DFT results

LaNi2Ge2 [I4/mmm]
functional: DFT (PBEsol)
net spin moment: 0.0 μ_B/atom

Pr2Co2Si2I [C2/c]
functional: r2SCAN meta-GGA
remark: 4f moments left out; the magnetic order is undecided
net spin moment: 0.0 μ_B/atom

Ru2RhP2 [P-3m1]
functional: r2SCAN meta-GGA
net spin moment: 0.0 μ_B/atom

ordered Cd0.25Zn0.75Se [P-43m]
functional: r2SCAN meta-GGA
net spin moment: 0.0 μ_B/atom